Calculated properties

Task: estimate the r²SCAN result for a (001)-oriented slab of Ru2Co3 (~13 Å thick ({110} of the parent cubic lattice), outermost Ru replaced by Cu).
Answer: net moment 1.1 μB per atom

Q: What does PBEsol give for a (100)-oriented surface of YTi2Ga2 (space group I4/mmm) (film thickness 6.0 Å)?
A: The net moment is 0.5 μB per atom.

Q: What does HSE06 give for a (10-11)-oriented slab of Ti3In2 (~8 Å thick ({411} of the parent cubic lattice), outermost In replaced by Tl)?
A: The net moment is 0.7 μB per atom.

Q: What does PBEsol give for a (110)-oriented surface of Mn5Si (space group P4/mmm) (film thickness 5.8 Å) (remark: doubtful)?
A: The net moment is 0.7 μB per atom.

Task: estimate the HSE12 result for a (110)-oriented surface of MnCo4 (space group I4/m) (film thickness 3.9 Å).
Answer: net moment 2.5 μB per atom

Task: estimate the HSE06 result for a (001)-oriented surface of CrAsTe (space group P2_13) (film thickness 9.4 Å).
Answer: net moment 1.0 μB per atom

Q: What does r²SCAN give for CoPt4Ni4 (space group I4/mmm)?
A: The net moment is 0.8 μB per atom.

Q: What does BEEF-vdW give for a (110)-oriented surface of Fe6PtPdNi2 (space group P4mm) (film thickness 7.5 Å)?
A: The net moment is 1.9 μB per atom.

Q: What does BLYP give for Pt4NiGa (space group Cmmm)?
A: The net moment is 0.1 μB per atom.

Q: What does HSE06 give for a (100)-oriented slab of CaIr2GaSi (about 8 Å thick, orientation given in the ordered crystal's axes, with europium in place of the outermost calcium)?
A: The net moment is 0.7 μB per atom.

Task: estimate the r²SCAN result for a (100)-oriented surface of Pu2Rh2In (space group P4/mbm) (film thickness 11.1 Å).
Answer: net moment 2.1 μB per atom

Q: What does PBEsol give for Mn3VCr3Ru (space group Pmmm) (remark: doubtful)?
A: The net moment is 0.4 μB per atom.

Q: What does BEEF-vdW give for Co3PdNi (space group Cmcm)?
A: The net moment is 1.2 μB per atom.

Q: What does PBEsol give for a (110)-oriented surface of Sc3CoIn2 (space group P4/mmm) (film thickness 6.7 Å)?
A: The net moment is 0.0 μB per atom.

Q: What does SOGGA give for a (010)-oriented surface of double perovskite La2ZnRhO6 (film thickness 11.3 Å)?
A: The net moment is 0.1 μB per atom.

Task: estimate the HSE06 result for Mn2Rh3Si (space group Cmmm).
Answer: net moment 1.6 μB per atom

Task: estimate the r²SCAN result for the (001) surface of Mn5Ga6 (space group Immm) (5.9 Å film).
Answer: net moment 1.7 μB per atom

Task: estimate the PBEsol result for a (010)-oriented surface of TiMnSb (space group Pnma) (film thickness 7.6 Å) (remark: doubtful).
Answer: net moment 0.6 μB per atom

Task: estimate the optPBE-vdW result for a (311)-oriented surface of awaruite (Ni3Fe) (film thickness 4.2 Å).
Answer: net moment 1.2 μB per atom

Q: What does r2SCAN+rVV10 give for Mn2CoS6 (space group C2/m)?
A: The net moment is 0.6 μB per atom.

Task: estimate the HSE06 result for a (100)-oriented surface of EuPdGe3 (space group I4mm) (film thickness 4.4 Å).
Answer: net moment 1.5 μB per atom

Task: estimate the PBEsol+SOC result for MnPd2O6 (space group P-31m).
Answer: net moment 0.3 μB per atom

Task: estimate the BEEF-vdW result for a (10-10)-oriented surface of iron tetraboride (space group P6_3/mmc) (film thickness 9.9 Å).
Answer: net moment 0.2 μB per atom

Task: estimate the PBEsol result for potassium manganese chloride (space group P4/mbm) (remark: not the ground state).
Answer: net moment 1.0 μB per atom